First-principles data

Compound, Symmetry, System, Method, Remark, Typical dNN(C–C) [Å], Typical separation of C from its nearest Ru neighbour [Å], Typical separation of C from its nearest Si neighbour [Å], Typical dNN(Ru–Ru) [Å], Typical separation of Ru from its nearest Si neighbour [Å], Typical dNN(Si–Si) [Å]
RuSi, Pm-3m, "randomly placed C atoms on Ru sites, 6.1 per 100 lattice sites, or 12% of the Ru sites", DFT (PBEsol), the lattice partly rebuilt itself on relaxing, 3.25, 2.23, 1.84, 2.87, 2.42, 2.75